Simulation summary

quartz (silica) (P3_221), Si-site Fe (Fe_Si), charge 0, spin 2, about C2 symmetry, nucleus: O with 1 Si at 1.62 Å and 1 Fe at 1.74 Å, 1.74 Å from the atom with the most spin, mean of 2 alike by DD-PBE0 on HSE06 geometries → isotropic ¹⁷O hyperfine coupling a -17.4 MHz, axial ¹⁷O hyperfine coupling b (A∥ = a + 2b) 5.91 MHz, quadrupole coupling eQVzz/h of ¹⁷O -5.23 MHz, net spin on the atom (in its Voronoi cell) 0.045 electrons
monoclinic hafnium oxide, Ti in an interstitial position (Ti_i), charge +1, spin 1/2, about Ci symmetry, nucleus: O with 4 Hf at 2.15 to 2.29 Å, 3.13 Å from the atom with the most spin, mean of 2 alike by DD-PBE0 on HSE06 geometries → isotropic ¹⁷O hyperfine coupling a -11.6 MHz, axial ¹⁷O hyperfine coupling b (A∥ = a + 2b) -3.28 MHz, quadrupole coupling eQVzz/h of ¹⁷O 0.63 MHz, net spin on the atom (in its Voronoi cell) 0.029 electrons